DFT results

formula; system; method; remark; result
Si(111) surface with each topmost Si atom bonded to one H atom; etch step (*Si)SiI3 + HCl(g) → *SiH + SiI3Cl(g) (HCl breaking the last Si-Si back bond), 1.15 nm² cell; transition-state theory on HSE06-D3(BJ)//r²SCAN+rVV10; "r2SCAN+rVV10 missed its lab check on barriers; a lower path may exist"; "log10 of the reaction rate per free site in s⁻¹ from the gas phase at 1 Torr and 25 °C -34.2; log10 of the reaction rate per free site in s⁻¹ from the gas phase at 1 Torr and 250 °C -18.3; log10 of the reaction rate per free site in s⁻¹ from the gas phase at 1 Torr and 600 °C -9.7; log₁₀[k(25 °C)/s⁻¹] for reaction from the adsorbed complex -29.3; log₁₀[k(250 °C)/s⁻¹] for reaction from the adsorbed complex -11.8; log₁₀[k(600 °C)/s⁻¹] for reaction from the adsorbed complex -2.5"
hydroxylated α-cristobalite SiO2(101) with 4.9 single silanols per nm²; reaction O-H* + GaMe3 → O-GaMe2* + CH4 (first ligand exchange), 1.63 nm² cell; transition-state theory on r²SCAN+rVV10; this method missed its lab check on barriers; "log10 of the reaction rate per free site in s⁻¹ from the gas at 1 Torr and 100 °C 2.0; log10 of the reaction rate per free site in s⁻¹ from the gas at 1 Torr and 200 °C 1.7; log10 of the reaction rate per free site in s⁻¹ from the gas at 1 Torr and 300 °C 1.5; log10 of the reaction rate per free site in s⁻¹ from the gas at 1 Torr and 400 °C 1.4; lg(k/s⁻¹), adsorbed state → TS, at 100 °C 4.7; lg(k/s⁻¹), adsorbed state → TS, at 200 °C 6.4"
otherwise Cl-saturated Si(001)(2×1); "reaction C2H2(g) → C2H2* (addition to dangling bonds; one C atom bonds to each site) at the two atoms of one dimer (bare Ge and bare Ge), 2.36 nm² cell"; transition-state theory on r²SCAN+rVV10; this method missed its lab check on barriers; "log10 of the reaction rate per free site in s⁻¹ from the gas at 1 Torr and 1000 °C 4.7; lg(k/s⁻¹), adsorbed state → TS, at 400 °C 10.8; lg(k/s⁻¹), adsorbed state → TS, at 600 °C 11.2; lg(k/s⁻¹), adsorbed state → TS, at 800 °C 11.4; lg(k/s⁻¹), adsorbed state → TS, at 1000 °C 11.5"